r2SCAN+rVV10 gives the reaction Ti-O + H2O → Ti-OH + H-O of one molecule with one Ti-O bond in amorphous TiO2 (at one 2.02 Å bond picked as typical, with the attacked Ti bonded to 6 O, and the leaving O to 3 Ti at angles of 101° and 138° to the bond, before the molecule comes) (remark: a learned potential made the glass) an attacked-Ti Bader charge of 2.34 e and a net Bader charge on the departing O of -1.18 e.
r2SCAN+rVV10 gives the reaction Ti-O + H2O → Ti-OH + H-O of one molecule with one Ti-O bond in non-crystalline SrTiO3 (at one 1.78 Å bond picked as typical, with the attacked Ti bonded to 4 O, and the leaving O to 1 Ti and 3 Sr at angles of 99°, 108° and 133° to the bond, with the molecule beside it, before it reacts) (remark: a learned potential made the glass; other bonds change too) an attacked-Ti Bader charge of 2.15 e, a net Bader charge on the departing O of -1.26 e, a partial charge (Bader) on the molecule's O of -1.37 e and a net Bader charge on the transferring H of 0.64 e.